Simulation summary

crystal, case, functional, remark, result
gaseous GeF(dmamp), name: (1-dimethylamino-2-methyl-2-propoxo)fluorogermanium, ωB97M-V//ωB97X-D3(BJ), not checked against measurements; the ion is at best metastable, anion vertical detachment energy (the anion is rearranged) 0.82 eV
gaseous ZrF4(NH3), name: amminetetrafluorozirconium, PBE0-D3(BJ)//ωB97X-D3(BJ), not checked against measurements; the ion is at best metastable, anion vertical detachment energy 0.95 eV
gaseous Co(OAc), name: (acetato)cobalt, ωB97M-V//ωB97X-D3(BJ), not checked against measurements; spin-contaminated, anion vertical detachment energy (the anion is rearranged) 1.70 eV
gaseous OEt, name: ethoxyl radical, r2SCAN-D4//ωB97X-D3(BJ), not checked against measurements, anion vertical detachment energy 1.65 eV
gaseous PdCp(OH), name: (cyclopentadienyl)(hydroxo)palladium, r2SCAN-D4//ωB97X-D3(BJ), not checked against measurements, anion vertical detachment energy 2.12 eV
gaseous Os(OH)4, name: tetrahydroxoosmium, CCSD(T)//ωB97X-D3(BJ), not checked against measurements, anion vertical detachment energy 2.86 eV
gaseous FeBr(CO)3, name: bromotricarbonyliron, r2SCAN-D4//ωB97X-D3(BJ), not checked against measurements, anion vertical detachment energy 3.32 eV
gaseous CF3CH=CHF, "name: (E)-1,3,3,3-tetrafluoropropene", CCSD(T)//ωB97X-D3(BJ), not checked against measurements; the ion is at best metastable, anion vertical detachment energy 0.77 eV
gaseous BCl(AsH3), name: (arsine)chloroboron, CCSD(T)//ωB97X-D3(BJ), not checked against measurements, anion vertical detachment energy (the anion is rearranged) 0.90 eV
gaseous ZrF, name: zirconium monofluoride, B2GP-PLYP-D3(BJ)//ωB97X-D3(BJ), not checked against measurements; spin-contaminated, anion vertical detachment energy 0.82 eV
gaseous ZnEt2(PMe3), name: diethyl(trimethylphosphine)zinc, ωB97M-V//ωB97X-D3(BJ), not checked against measurements; the ion is at best metastable, anion vertical detachment energy (the anion is in loosely held pieces) 0.26 eV
gaseous FeBr, name: iron monobromide, CCSD(T)//ωB97X-D3(BJ), not checked against measurements, anion vertical detachment energy 1.76 eV
gaseous Zr(NEt2), name: (diethylamido)zirconium, PBE0-D3(BJ)//ωB97X-D3(BJ), not checked against measurements, anion vertical detachment energy 0.64 eV
gaseous Hf(OMe)3(SMe), name: (methanethiolato)trimethoxohafnium, ωB97M-V//ωB97X-D3(BJ), not checked against measurements; the ion is at best metastable, anion vertical detachment energy 1.14 eV
gaseous MoO(OMe)2, name: dimethoxooxomolybdenum, B2GP-PLYP-D3(BJ)//ωB97X-D3(BJ), not checked against measurements, anion vertical detachment energy 1.15 eV
gaseous SiF3(SH), name: trifluoro(sulfanyl)silane, ωB97M-V//ωB97X-D3(BJ), not checked against measurements; spin-contaminated, anion vertical detachment energy (the anion is in loosely held pieces) 3.21 eV
gaseous CF3COF, name: trifluoroacetyl fluoride, CCSD(T)//ωB97X-D3(BJ), not checked against measurements, anion vertical detachment energy 1.72 eV
gaseous 1-C4F8, name: octafluoro-1-butene, B2GP-PLYP-D3(BJ)//ωB97X-D3(BJ), not checked against measurements, anion vertical detachment energy 2.11 eV
gaseous InMe3(OMe2), name: (dimethyl ether)trimethylindium, ωB97M-V//ωB97X-D3(BJ), not checked against measurements; the ion is at best metastable, anion vertical detachment energy (the anion is in loosely held pieces) 1.08 eV
gaseous SiH2(PMe3), name: dihydrido(trimethylphosphine)silicon, r2SCAN-D4//ωB97X-D3(BJ), not checked against measurements; the ion is at best metastable, anion vertical detachment energy (the anion is in loosely held pieces) 1.61 eV
gaseous Ir(OH)2, name: dihydroxoiridium, ωB97M-V//ωB97X-D3(BJ), not checked against measurements, anion vertical detachment energy 2.04 eV
gaseous CF2=CFCH=CH2, "name: 1,1,2-trifluoro-1,3-butadiene", ωB97M-V//ωB97X-D3(BJ), not checked against measurements, anion vertical detachment energy 1.15 eV
gaseous ZnHI, name: hydridoiodozinc, PBE0-D3(BJ)//ωB97X-D3(BJ), "not checked against measurements; probably a little low, as the bonds to iodine come out too short", anion vertical detachment energy 1.52 eV
gaseous AlF3(OMe2), name: (dimethyl ether)trifluoroaluminium, PBE0-D3(BJ)//ωB97X-D3(BJ), not checked against measurements; the ion is at best metastable, anion vertical detachment energy (the anion is in loosely held pieces) 2.52 eV